Computed values

crystal; method; result
tetragonal Sr2TiO4(001) on tetragonal LaSF(001), lattice match 3; r2SCAN+rVV10 with HSE06 band edges; "valence band offset ΔEv (positive if lower in LaSF) -0.155 eV; conduction band offset ΔEc (positive if lower in LaSF) 1.03 eV"
Pnma CaTiO3(010) on Fd-3m Si(100), fit 2; r2SCAN+rVV10 with HSE06 band edges; "valence band offset ΔEv (positive if lower in Si) -2.75 eV; conduction band offset ΔEc (positive if lower in Si) 0.0628 eV"
hexagonal MoSe2(0001) on orthorhombic BaMgF4(010); r2SCAN+rVV10 with HSE06 band edges; "valence band offset ΔEv (positive if lower in BaMgF4) 4.90 eV; conduction band offset ΔEc (positive if lower in BaMgF4) -3.17 eV"
tetragonal MgF2(100) on cubic BeS(110); r2SCAN+rVV10 with HSE06 band edges; "valence band offset ΔEv (positive if lower in BeS) -5.40 eV; conduction band offset ΔEc (positive if lower in BeS) 0.155 eV"